First-principles data

HSE run on ZnWO4 [P2/c], Ru substituting for W, 1 in 4 finished: computed HOMO-LUMO gap = 1.819 eV, M_tot per cell = 2 Bohr magnetons, max. atomic spin moment ms = 0.994 Bohr magnetons
r2SCAN-L run on monoclinic MgSn₂O₃ [C2/m] finished: absorption edge at α = 10 μm⁻¹ = 2.538 eV, optical reflectivity at a wavelength of 589 nm = 21.89 %, n(589 nm) = 2.758, extinction coefficient κ (λ = 589 nm) = 0.009, n(193 nm) = 1.527, extinction coefficient κ (λ = 193 nm) = 1.409